Simulation summary

When one Cl2 molecule in low-density a-SiO<sub>2</sub> (at one cell's lowest site, centred 3.26 Å from the nearest atom of the undisturbed glass, closest contact Cl to O 2.95 Å, at rest) is calculated with r2SCAN+rVV10 (remark: the glass is a bond-switching model), the total Bader charge of the molecule is 0.00 e, the intramolecular bond length is 1.986 Å, the maximum displacement d<sub>max</sub> of any glass atom is 0.04 Å and the strain energy E<sub>strain</sub> of the host glass is 0.01 eV.

We ran r2SCAN+rVV10 on one NH3 molecule in OSG (SiCOH) with two methyl groups per three Si atoms (modeled as Si<sub>27</sub>C<sub>18</sub>O<sub>45</sub>H<sub>54</sub>) (at one cell's lowest site, centred 2.11 Å from the nearest atom of the undisturbed glass, closest contact H to H 2.22 Å, at rest) (remark: the glass is a bond-switching model) and found that its total Bader charge of the molecule is 0.01 e, its largest bond distance within the molecule is 1.021 Å, its maximum displacement d<sub>max</sub> of any glass atom is 0.55 Å and its strain energy E<sub>strain</sub> of the host glass is 0.04 eV.